Computed values

| crystal | case | method | result |
|---|---|---|---|
| second transition state in the aqueous cleavage of the Si-N bond of Si(OSiH3)2(NH2)-NHSiH3 (a cluster model of silicon oxynitride) by HO2⁻ (keeping its O-O bond) | 3 further explicit waters, etchant at 1 mol/L, associative path; at this point: H transfer | ωB97M-V/SMD//B3LYP-D4 | Si(central)–N(leaving) Wiberg index 0.50; IAO charge on the central Si atom 1.76 e; leaving-nitrogen IAO charge -1.07 e |
| the first transition state in the aqueous cleavage of the Si-N bond of Si(NH2)3-NH2 (a cluster model of silicon nitride) by water | 6 further explicit waters, in pure water, associative path; at this point: Si-O forms | ωB97M-V/SMD//B3LYP-D4 | Si(central)–N(leaving) Wiberg index 0.80; IAO charge on the central Si atom 1.75 e; leaving-nitrogen IAO charge -1.00 e; bond order (Wiberg) of the nascent Si–O bond 0.14 |
| first reaction intermediate of Si-N bond breaking in the cluster Si(NHSiH₃)(NH₂)₂-NH₂ (modelling silicon nitride) by aqueous H₃PO₄ and H₃O⁺ | 3 further explicit waters, etchant at 1 mol/L, its parts already together, associative path; at this point: adduct | ωB97M-V/SMD//B3LYP-D4 | Si(central)–N(leaving) Wiberg index 0.80; IAO charge on the central Si atom 1.74 e; leaving-nitrogen IAO charge -1.01 e; Wiberg bond order (WBO) of the new silicon–oxygen bond 0.60 |
| fourth transition state in the aqueous cleavage of the Si-N bond of Si(NH2)2F-N(SiH3)2 (a cluster model of silicon nitride) by HO2⁻ (keeping its O-O bond) | 3 further explicit waters, etchant at 1 mol/L, associative path; at this point: H transfer | ωB97M-V/SMD//B3LYP-D4 | Si(central)–N(leaving) Wiberg index 0.59; IAO charge on the central Si atom 1.76 e; leaving-nitrogen IAO charge -1.31 e |
| the second intermediate in the aqueous cleavage of the Si-N bond of Si(OSiH3)2(NH2)-NHSiH3 (a cluster model of silicon oxynitride) by H2PO4⁻ | 3 further explicit waters, etchant at 1 mol/L, associative path; at this point: adduct | ωB97M-V/SMD//B3LYP-D4 | Si(central)–N(leaving) Wiberg index 0.45; IAO charge on the central Si atom 1.84 e; leaving-nitrogen IAO charge -0.95 e |
| the second transition state in the aqueous cleavage of the Si-N bond of Si(CH3)2(NH2)-NHSiH3 (a cluster model of SiCN) by F⁻ with NH4⁺ | 3 further explicit waters, etchant at 1 mol/L, its parts already together, associative path; at this point: Si-N breaks | ωB97M-V/SMD//B3LYP-D4 | Si(central)–N(leaving) Wiberg index 0.19; IAO charge on the central Si atom 1.66 e; leaving-nitrogen IAO charge -0.99 e |
| first intermediate in the aqueous cleavage of the Si-N bond of Si(NH2)2(OH)-N(SiH3)2 (a cluster model of silicon nitride) by F⁻ with NH4⁺ | 3 further explicit waters, etchant at 1 mol/L, its parts already together, associative path; at this point: adduct | ωB97M-V/SMD//B3LYP-D4 | Si(central)–N(leaving) Wiberg index 0.65; IAO charge on the central Si atom 1.80 e; leaving-nitrogen IAO charge -1.34 e; Wiberg bond order (WBO) of the new silicon–fluorine bond 0.49 |
| second intermediate in the aqueous cleavage of the Si-N bond of Si(OSiH3)(NH2)2-NHSiH3 (a cluster model of silicon oxynitride) by F⁻ with NH4⁺ | 3 further explicit waters, etchant at 1 mol/L, its parts already together, associative path; at this point: adduct | ωB97M-V/SMD//B3LYP-D4 | Si(central)–N(leaving) Wiberg index 0.40; IAO charge on the central Si atom 1.80 e; leaving-nitrogen IAO charge -0.95 e; Wiberg bond order (WBO) of the new silicon–fluorine bond 0.49 |
| transition state 1 of Si-N bond cleavage in SiH(OH)₂-NHSiH₃, modelling silicon nitride, by HF with HCl in water | 3 further explicit waters, etchant at 1 mol/L, its parts already together, associative path; at this point: Si-F forms and H transfer | ωB97M-V/SMD//B3LYP-D4 | Si(central)–N(leaving) Wiberg index 0.48; IAO charge on the central Si atom 1.63 e; leaving-nitrogen IAO charge -0.95 e; bond order (Wiberg) of the nascent Si–F bond 0.16 |
| the first intermediate in the aqueous cleavage of the Si-N bond of Si(OSiH3)(NH2)2-NHSiH3 (a cluster model of silicon oxynitride) by HF2⁻ with NH4⁺ | 3 further explicit waters, etchant at 1 mol/L, its parts already together, associative path; at this point: adduct | ωB97M-V/SMD//B3LYP-D4 | Si(central)–N(leaving) Wiberg index 0.76; IAO charge on the central Si atom 1.80 e; leaving-nitrogen IAO charge -1.18 e; Wiberg bond order (WBO) of the new silicon–fluorine bond 0.46 |
| first transition state in the aqueous cleavage of the Si-N bond of Si(NHSiH3)2(NH2)-NH2 (a cluster model of silicon nitride) by HO2⁻ (keeping its O-O bond) | 3 further explicit waters, etchant at 1 mol/L, associative path; at this point: Si-O forms | ωB97M-V/SMD//B3LYP-D4 | Si(central)–N(leaving) Wiberg index 0.74; IAO charge on the central Si atom 1.71 e; leaving-nitrogen IAO charge -0.99 e; bond order (Wiberg) of the nascent Si–O bond 0.16 |
| the second transition state in the aqueous cleavage of the Si-N bond of SiF3-N(CH3)2 (a cluster model of SiCN) by acid hydrolysis with H3O⁺ | 3 further explicit waters, etchant at 1 mol/L, associative path; at this point: Si-N breaks and H transfer | ωB97M-V/SMD//B3LYP-D4 | Si(central)–N(leaving) Wiberg index 0.08; IAO charge on the central Si atom 2.12 e; leaving-nitrogen IAO charge -0.53 e |
| TS1 for H₃PO₄ cleavage of the Si-N bond in Si(NH₂)(OH)₂-NHSiH₃, a Si3N4 cluster model, in the presence of H₃O⁺ in water | 3 further explicit waters, etchant at 1 mol/L, its parts already together, associative path; at this point: Si-O forms | ωB97M-V/SMD//B3LYP-D4 | Si(central)–N(leaving) Wiberg index 0.84; IAO charge on the central Si atom 1.84 e; leaving-nitrogen IAO charge -1.18 e; bond order (Wiberg) of the nascent Si–O bond 0.16 |
| first transition state for NH₃-assisted hydrolysis of the Si–N bond in the silicon nitride cluster model Si(NHSiH₃)(NH₂)₂-NHSiH₃ in aqueous solution | 3 further explicit waters, etchant at 1 mol/L, associative path; at this point: Si-O forms and H transfer | ωB97M-V/SMD//B3LYP-D4 | Si(central)–N(leaving) Wiberg index 0.75; IAO charge on the central Si atom 1.69 e; leaving-nitrogen IAO charge -1.17 e; bond order (Wiberg) of the nascent Si–O bond 0.29 |
| third intermediate in the aqueous cleavage of the Si-N bond of Si(OH)3-NHSiH3 (a cluster model of silicon nitride) by F⁻ | 4 further explicit waters, etchant at 1 mol/L, associative path; at this point: adduct | ωB97M-V/SMD//B3LYP-D4 | Si(central)–N(leaving) Wiberg index 0.33; IAO charge on the central Si atom 1.86 e; leaving-nitrogen IAO charge -0.94 e; Wiberg bond order (WBO) of the new silicon–fluorine bond 0.50 |